Calculated properties

Formula, Case, Theory, Remark, Harmonic wavenumber (intensity-weighted mean) [cm-1], Harmonic wavenumber with D in place of H [cm-1]
amorphous SiO₂ surface with 4.1 OH groups per nm², "band of the Si-O stretch of OH bonded to Si (mixed with the motion of the slab's own bonds; 4 modes per cell) at the reacting site before the step O-H* + SiH3(NiPr2) → O-SiH3* + HNiPr2, supercell cross-section 1.5 nm²", r2SCAN+rVV10, "such values missed their lab check in r2SCAN+rVV10; one small patch, and a learned potential made the glass", 973, 960